Computed values

crystal; symmetry; case; method; remark; overall reaction energy, normalized per atom removed [eV]
HfF4 (100); -; reaction Hf* + 4 F* + 3 SiBr4(g) → Hf vacancy + HfFBr3(g) + 3 SiFBr3(g) at a top Hf atom (originally bonded to 6 F), 1.52 nm² slab cell; rev-vdW-DF2//r2SCAN+rVV10; r2SCAN+rVV10 missed its lab check on which materials etch; 1.91
a-Al2O3 with 7.2 F/nm²; -; reaction Al* + 3 F* + 3 CH3OH(g) → Al vacancy + Al(OCH3)3(g) + 3 HF(g) at a top Al atom (originally bonded to 2 O and 2 F), 1.11 nm² slab cell; rev-vdW-DF2//r2SCAN+rVV10; "r2SCAN+rVV10 missed its lab check on which materials etch; one patch of a glass that a learned potential made; the surface is metastable, as it has a lower form"; 4.25
alpha-AlF3 (01-12), 5-fold coordinated site; -; reaction Al* + 3 F* + CO(g) → Al vacancy + AlF3(CO)(g) at a top Al atom (originally bonded to 5 F), 1.92 nm² slab cell; r2SCAN+rVV10; not checked against measurements; 4.95
bulk crystalline ZrF4; C2/c; etch reaction ZrF4(s) + THF(g) → ZrF4(THF)(g); RPBE//r2SCAN+rVV10; only r2SCAN+rVV10 has a lab check's verdict; -0.11